[r²SCAN] InGaZnO4 in the amorphous phase, O atom (bonded to 2 In, 1 Ga and 1 Zn; 3.35 Å from the defect) at an O vacancy (charge 0; the missing O was bonded to 3 In and 1 Ga; nearest metals In at 1.5 Å, In at 2.1 Å, Ga at 2.5 Å, In at 2.8 Å and Ga at 3.5 Å) (remark: such values missed their lab check; a learned potential made the glass): C_Q(¹⁷O) = -2.12 MHz, η (EFG) = 0.66
[r²SCAN] amorphous mixed oxide of indium, gallium and zinc in the atomic proportions 1:3:2, O atom (bonded to 2 Ga and 1 Zn at 1.80 to 2.18 Å), pristine, quenched model 4 (remark: such values missed their lab check; a learned potential made the glass): C_Q(¹⁷O) = 3.49 MHz, η (EFG) = 0.35
[r²SCAN] amorphous In-Ga-Zn oxide (In:Ga:Zn = 5:1:6), O atom (bonded to 1 In and 2 Zn; to 2 In and 2 Zn without the defect; 3.49 Å from the defect) at an O vacancy holding one H (charge -1; as H on metal; the missing O was bonded to 1 In, 1 Ga and 1 Zn; nearest metals In at 1.7 Å, In at 2.0 Å, In at 2.3 Å, Zn at 2.3 Å and Zn at 3.7 Å) (remark: such values missed their lab check; a learned potential made the glass; the structure isn't a minimum in HSE06; metals trap two of the electrons, and in HSE06 such forms are almost never as stable as charge +1): C_Q(¹⁷O) = 2.78 MHz, η (EFG) = 0.40